[r2SCAN] CoRhIO6 (P-31c): E_hull = 109 meV per atom, atomization energy per atom = 3.84 eV/atom, density ρ = 6.44 g/cm^3, ΔHf (incl. SOC) = -0.664 eV/atom
[r2SCAN+U] NaTlPu2Cl8 (P2/m): principal component of the electric field gradient at the sodium site = 0.90 ×10²¹ V/m², asymmetry parameter of the electric field gradient at Na = 0.34, modulus of the sodium nuclear quadrupole coupling e²Qq/h = 2.26 MHz, highest-frequency Na NQR line = 1.15 MHz, principal component of the electric field gradient at the thallium site = 8.26 ×10²¹ V/m², asymmetry parameter of the electric field gradient at Tl = 0.66
[r2SCAN] Rh4Cu3Ge (I4/mmm): heat of formation = -0.1 eV/atom
[r2SCAN] LaPt2SnSi (P4/nmm): L* = 76, CIE 1976 a* coordinate = 1, CIELAB b* (+ yellow, − blue) = 9, chroma C* = 9
[r2SCAN] La2CuTi3O10 (I-4m2): VB1–VB2 splitting in the spin channel of the VBM = 0.37 eV
[r2SCAN] MgPtAuIn (P4mm): avg. Im ε_inter for λ from 800 to 2500 nm = 37
[r2SCAN+rVV10] Sn3AsSe2 (C2/c): real part of the dielectric constant at a wavelength of 633 nm = 14, imaginary part of the dielectric function at 633 nm = 51
[r2SCAN+rVV10] Cs2UAs2S6 (C2/m): b-axis hole mass mh,b = 0.95 m_0, effective mass of holes at 2° to the c-axis = 1.3 m_0, valence-band hole effective mass at an angle of 2° to the reciprocal axis a* = 12 m_0
[r2SCAN] Ca2SnMoO6 (P2_1/c): Curie transition temperature = 18 K, TMF = 26 K, Weiss temperature θW = 26 K, spin wave (SW) bandwidth WSW = 14 meV, spin-wave stiffness constant D = 23 meV Å², exchange stiffness constant = 0.15 pJ/m
[r2SCAN] Ti4SnSb2 (I-42d): net spin moment = 0.0 μB per atom
[r2SCAN] La2Ir3Si5 (Ibam): DOS at EF = 0.36 per eV per atom
[r2SCAN+rVV10 shifted to the HSE06 gap] NbOCl3 (P4_2/mnm): photon energy hν at the 1 per micron onset of direct absorption = 3.72 eV, theoretical absorption onset energy minus bandgap = 0.19 eV, photon energy hν at the 10 per micron onset of direct absorption = 3.99 eV, direct-transition absorption coefficient α(589 nm) = 0.00 per μm, limiting efficiency of a 0.5-micrometre-thick solar cell based on the direct absorption spectrum = 0.5 %